{"compound": "wurtzite Al0.75Sc0.25N in which Ti replaces 8.33% of the cations and C replaces 8.33% of the anions", "system": "stress-free, single Al32Sc12Ti4C4N44 special quasirandom structure, collective polarization reversal through the hexagonal-BN-like intermediate", "method": "DFT-r2SCAN", "remark": "not checked against measurements", "energy barrier to polarisation reversal, ΔE_b [meV per formula unit]": 101.2, "end-point energy difference of the switching path (final minus initial) at fixed dopant arrangement [meV per formula unit]": 29.9, "c-axis spontaneous polarization, half the polarization change on switching [μC/cm2]": 110.1}
{"compound": "Ge_i in a-C:H with 36 at.% H", "system": "averaged over the lowest-energy site in each cell", "method": "DFT-r2SCAN", "remark": "not checked against measurements; the glass is a bond-switching model; charge or spin leaves the guest in some cells; inside a band", "trap level E_t − E_v (0/1+) [eV]": -0.33}